Relaxed structures from a DFT study of a free-standing 0.8 nm thick (10-10) film of Pt2Al3 (P-3m1); 7 atomic layers, both faces Al-terminated

They can include metastable forms, forms that only their symmetry keeps from distorting, and reference structures, such as a clean host or a free molecule. Many lattices were held, and may come from another functional.

A film (7 Al and 4 Pt atoms), relaxed in PBEsol:
11
Lattice="4.2083 0 0 0 5.1893 0 0 0 22.3" pbc="T T F"
Al 0 0.481 7.54
Pt 2.104 0.798 8.682
Al 2.104 3.295 8.837
Pt 0 4.306 9.885
Al 0 1.797 10.022
Al 2.104 0 11.15
Al 0 3.392 12.278
Pt 0 0.883 12.415
Al 2.104 1.894 13.463
Pt 2.104 4.392 13.618
Al 0 4.709 14.76

A film (7 Al and 4 Pt atoms), relaxed in r2SCAN:
11
Lattice="4.2083 0 0 0 5.1893 0 0 0 22.3" pbc="T T F"
Al 0 0.482 7.55
Pt 2.104 0.802 8.666
Al 2.104 3.296 8.842
Pt 0 4.296 9.889
Al 0 1.794 10.02
Al 2.104 0 11.15
Al 0 3.395 12.28
Pt 0 0.893 12.411
Al 2.104 1.894 13.458
Pt 2.104 4.387 13.634
Al 0 4.708 14.75
